Computed values

formula, space group, functional, remark, heat of formation [eV atom⁻¹]
V₃Ir₂, "P4/mmm, tetragonal", PET-OMAD-S (machine-learned potential), -, -0.40
Pd2Sn3, P-3m1, r2SCAN meta-GGA, -, -0.27
Ag₅Ga₂, "P1̄, triclinic", SG4, doubtful: it includes the strain energy of another functional's geometry, -0.05
C₇H₄Br₂S, "P2₁/m, monoclinic", HSE06+D3(BJ), -, 0.12
VZnGa, "P6₃/mmc, hexagonal", DFT (PBEsol), -, -0.06
LaCoPb, "P4/nmm, tetragonal", TM, doubtful, -0.27
C2N4O4Te3, C2/c, r²SCAN+D3(BJ)-ATM, -, 0.40
Hf₂C, "P3̄m1, trigonal", HSE06 hybrid DFT, -, -0.73
Cs₄Ca₄AsPSb₂, "Aem2, orthorhombic", DFT (PBEsol), -, -0.84
SnGe₃Se₄, "I4/mmm, tetragonal", r2SCAN meta-GGA, -, -0.18
Ce₂CuO₄, "I4/mmm, tetragonal", r2SCAN meta-GGA, -, -3.01
SrLi₂SiTe₄, "P4̄2₁m, tetragonal", DFT (PBEsol), -, -0.57
Cu₄ZnSn, "P1̄, triclinic", PET-OMat-S (machine-learned potential), -, 0.00
Ni₃AuCu₂In₂, "Amm2, orthorhombic", r2SCAN meta-GGA, -, -0.05
VSi, "Fm3̄m, cubic", r2SCAN meta-GGA, -, 0.03
Si₃GeS₈, "I4̄2m, tetragonal", rev-vdW-DF2, -, -0.63
AlBiTe, "Pnma, orthorhombic", LAK, -, -0.25
TaMo₂, "Fd3̄m, cubic", BLYP, doubtful: it includes the strain energy of another functional's geometry, 0.09
Cd₄SnS₅, "I4/mmm, tetragonal", r2SCAN meta-GGA, -, -0.64
Mn₃SnGe₂, "P6/mmm, hexagonal", DFT (PBEsol), -, -0.15
TaCoTe₅, "Cmcm, orthorhombic", rev-vdW-DF2, doubtful: it includes the strain energy of another functional's geometry, -0.24
W2Ga3, P-1, DFT (PBEsol), doubtful: it relaxed to a cell whose proportions differ from the given one's by over 8%, 0.12
Mn₂Zr₂CSi₂, "I4/mmm, tetragonal", HSE06 hybrid DFT, doubtful: it includes the strain energy of another functional's geometry, -0.31
Ge3SiC6, R3m, r²SCAN+rVV10, -, 0.81